Computed values

r²SCAN gives ScZn2Al2 (I4/mmm) a CIE 1976 lightness of 81, a color coordinate a* of -2, a CIELAB yellow-blue coordinate b* of 1 and a CIELAB chroma of 2.